Cs2CaZnF6 (P-3m1)
functional: r2SCAN shifted to the HSE06 gap
refractive index at 589 nm (across c): 1.46
refractive index at 589 nm (along c): 1.48

bismuth sulphide (C2/m, monoclinic)
functional: r2SCAN shifted to the HSE06 gap+SOC
refractive index at 589 nm (nearly perpendicular to the ab plane): 4.37
refractive index at 589 nm (along b): 4.68
refractive index at 589 nm (at 7° from a): 5.01